Calculated properties

DD-r2SCAN run on monoclinic HfO2 (space group No. 14), In_Hf, net spin 1 μB at charge 0 and 0 μB at charge -1 (remark: the same atoms are lower as another defect; from an extrapolated curve; such values missed their lab check) finished: Franck–Condon shift dFC in charge state 0, from the geometry of charge state -1 = 1.08 eV, Huang–Rhys factor on the q = 0 potential energy surface, starting from the q = -1 structure = 32
DFT-HSE06 run on β-Si3N4, Ir_i, net spin 2 μB at charge +1 and 1 μB at charge 0 (remark: such values missed their lab check) finished: Franck–Condon shift dFC in charge state +1, from the geometry of charge state 0 = 1.57 eV, Huang–Rhys factor on the q = +1 potential energy surface, starting from the q = 0 structure = 96, accepting-mode phonon energy ħΩ for charge state +1, along the +1/0 configuration coordinate = 14 meV, Franck–Condon shift dFC in charge state 0, from the geometry of charge state +1 = 1.11 eV, Huang–Rhys factor on the q = 0 potential energy surface, starting from the q = +1 structure = 63, accepting-mode phonon energy ħΩ for charge state 0, along the +1/0 configuration coordinate = 15 meV